Simulation summary

Task: estimate the HSE06 result for CaTi2Ga4(100) [I4/mmm, tetragonal] (film thickness 10.2 Å) (remark: doubtful: it includes the strain energy of another functional's geometry).
Answer: E_surf 1.5 J/m^2

Task: estimate the LDA result for the (100) surface of BaNiGe [Pnma] (5.9 Å film) (remark: doubtful: it includes the strain energy of another functional's geometry).
Answer: E_surf 0.7 J/m^2

Q: What does HSE12s give for half-Heusler ZrIrAs(110) (film thickness 12.9 Å) (remark: doubtful: it includes the strain energy of another functional's geometry)?
A: The E_surf is 1.9 J/m^2.

Task: estimate the HSE06 result for Zr2Mo2C3(11-20) [R3m, rhombohedral] (film thickness 7.9 Å) (remark: doubtful: it includes the strain energy of another functional's geometry).
Answer: E_surf 2.6 J/m^2

Q: What does r2SCAN give for BaPtSi3(100) [I4mm, tetragonal] (film thickness 4.4 Å)?
A: The E_surf is 0.8 J/m^2.

Q: What does r2SCAN+rVV10+SOC give for the (010) surface of MgCdHgS3 [Imm2] (10.3 Å film) (remark: doubtful: it includes the strain energy of another functional's geometry)?
A: The E_surf is 0.6 J/m^2.

Task: estimate the r2SCAN+rVV10 result for SrCo2Sb2(101) [I4/mmm, tetragonal] (film thickness 4.0 Å).
Answer: E_surf 0.8 J/m^2

Q: What does HSE06 give for YMnSiN(100) [P4/nmm, tetragonal] (film thickness 3.6 Å) (remark: doubtful: it includes the strain energy of another functional's geometry)?
A: The E_surf is 1.7 J/m^2.

Q: What does r2SCAN give for Ta6Nb(100) [C2/m, monoclinic] (film thickness 5.1 Å)?
A: The E_surf is 2.8 J/m^2.

Q: What does LDA give for Pb3SnS2Se2(110) [P4/mmm, tetragonal] (film thickness 14.9 Å) (remark: doubtful: it includes the strain energy of another functional's geometry)?
A: The E_surf is 0.4 J/m^2.

Task: estimate the HSE06 result for the (010) surface of Sr6GeN2 [C2/m] (5.3 Å film) (remark: doubtful: it includes the strain energy of another functional's geometry).
Answer: E_surf 0.3 J/m^2

Task: estimate the vdW-DF3-opt2 result for the (110) surface of LaCuO3 [Pbcm] (7.6 Å film) (remark: doubtful: it includes the strain energy of another functional's geometry).
Answer: E_surf 1.2 J/m^2